DFT results

Crystal, Symmetry, Case, Method, Result
CaPd2Sn(1 0 0) surface, "Pna21, #33", 11.2 Å film, LDA, N(E) within ~0.2 eV of EF 0.565 states/eV per atom
TaRh3, -, "(0001) film, about 11 Å thick, with Cu for the outermost Rh", r²SCAN, N(E) within ~0.2 eV of EF 0.492 states/eV per atom
CeHg, "Pm-3m, #221", -, GGA-PBEsol, N(E) within ~0.2 eV of EF 5.098 states/eV per atom; mean magnitude of the group velocity on the Fermi surface 0.911 10⁵ m/s; spin polarization near the Fermi level 81.09 %; maximum spin magnetic moment on a single atom 0.979 Bohr magnetons
MgSc5Ir4, P4/mmm, "(110) surface, 8.9 Å film", HSEsol, N(E) within ~0.2 eV of EF 0.575 states/eV per atom